Calculated properties

According to harmonic transition-state theory on RPBE//rev-vdW-DF2, the dissociation of adsorbed CH₃OH into adsorbed CH₃O and H on O-precovered Ru(101̄5) (8.9 O atoms per nm²) (cell cross-section 1.35 nm^2) (remark: the layer rearranges into a higher form than its reference, and a lower one may exist; the search may have missed a lower arrangement of the layer) has a log10 kf(200 °C) in s⁻¹ of 0.3, a log10 kf(300 °C) in s⁻¹ of 2.6, a log10 kf(400 °C) in s⁻¹ of 4.3 and a common logarithm of the rate constant of the back reaction in s⁻¹ per site, at 300 °C and unit coverages of 5.4.
At the rev-vdW-DF2 level, a SiBrCH₃ surface species on tetragonal MoSi₂(110) with Mo and Si in the outermost layer (remark: some starts fell apart, so it may be short-lived) shows a shortest adsorbate-surface Si-Si bond length of 2.33 angstrom, a shortest interfacial Si–Mo bond, adsorbate Si to surface Mo of 2.51 angstrom, a shortest interfacial Br–Mo bond, adsorbate Br to surface Mo of 2.79 angstrom, a r(C–H) within the adsorbate of 1.10 angstrom, a r(C–Si) within the adsorbate of 1.89 angstrom and a r(Si–Br) within the adsorbate of 2.52 angstrom.
According to r²SCAN+rVV10, the removal of one surface atom as TiF4(g) on tetragonal SrTiO₃(001) with TiO₂ termination, initially bare, after exchange of 9.9 O/nm², each for 2 F (1.21 nm^2 surface supercell) (remark: not checked against measurements; a rebuilt layer, which a real surface needn't reach; an upper bound; the slab may be too thin) has a removal energy of the most easily removed site found, with surface species providing any ligands of 3.70 eV.
At the PBEsol on HSE06 geometries level, Si on the Al site next to C on the O site in alpha-alumina in R3̄c (charge +1, spin 1, about C1 symmetry, nucleus: C with 1 Si at 1.83 Å and 3 Al at 2.00 to 2.18 Å, part of the defect and with the most spin) shows a ¹³C Fermi contact term a of 35.1 MHz, a dipolar ¹³C hyperfine coupling constant T (A∥ = a_iso + 2T) of -32.5 MHz and an atomic spin population (Voronoi partitioning) of 1.350 electrons.
According to rev-vdW-DF2, SiClI₂* → SiI₂* + Cl* on the Sc/Si-terminated ScSi(010) surface (lattice constants c < a < b) (remark: this method missed its lab check; a reactant or product has no intact minimum; further bonds break past the saddle) has an activation energy (Ea) relative to the adsorbed reactant state of 0.49 eV.
According to DFT (r2SCAN), a S substitutional next to a Bi substitutional in diamond-cubic germanium in Fd3̄m (at the measured lattice, charge +1, atom: Bi with 3 Ge at 2.69 Å and 1 S at 3.22 Å, part of the defect) has a net Bader charge on Bi in the ground state of 0.16 e.
At the ωB97X-D3(BJ) level, the transition state of the gas-phase protolysis ScCp3 + N2H4 → Sc(NH2NH)Cp2 + CpH (reaction step 1 of 2 on the singlet potential energy surface) shows an absolute value of the imaginary frequency of 59 cm-1 and a sum of Hirshfeld charges on the atoms of the first reactant of -0.30 e.
According to RPBE//rev-vdW-DF2, the splitting of adsorbed H₂ into 2 hydrogen adatoms on the (211) surface of iridium precovered with 2.2 ethylcyclopentadienyl ligands per square nanometer (cell cross-section 1.82 nm^2) (remark: the saddle is mainly another motion than the bond's breaking) has an activation energy (Ea) relative to the adsorbed reactant state of 0.22 eV and a transition-state energy relative to the separately adsorbed products of 1.20 eV.
At the PBEsol on HSE06 geometries level, B on Si's site next to B on Si's site in Si2N2O in Cmc21 (charge -1, spin 1/2, about C1 symmetry, nucleus: B with 1 O at 1.47 Å and 3 N at 1.55 to 1.69 Å, part of the defect, 1.69 Å from the atom with the most spin) shows a ¹¹B Fermi contact term A_iso of -13.0 MHz, an A_dip(¹¹B) (A∥ = A_iso + 2A_dip) of 1.62 MHz, a ¹¹B quadrupolar coupling constant CQ of 0.62 MHz and an atomic spin population (Voronoi partitioning) of -0.008 electrons.
According to RPBE on rescaled r²SCAN geometries, a free-standing (110) slab, 1.75 nm thick, of hafnium nitride in Fm3̄m (number of atomic layers N = 11) has a DOS at EF of 0.357 states/(eV atom).
According to PW6B95-D3(BJ)//ωB97X-D3(BJ), the pre-reaction complex of the gas-phase protolysis Ga(CH₃)₂F + HF → Ga(CH₃)F₂ + CH₄ (spin singlet) (remark: not checked against measurements) has a H_rel (298 K, separated reactants as zero) of -45.8 kJ/mol.
At the LAK on r²SCAN geometries level, an In atom (bonded to 6 O; 3.67 Å from the defect) at an O vacancy (charge 0; the missing O was bonded to 1 In and 2 Zn; nearest metals Zn at 1.6 Å, Zn at 1.6 Å, In at 1.8 Å, In at 3.1 Å and In at 3.6 Å) in non-crystalline In-Zn oxide of metal composition In:Zn = 5:1 (remark: such values missed their lab check, which had only other elements; a learned potential made the glass) shows a ¹¹⁵In C_Q of -313 MHz.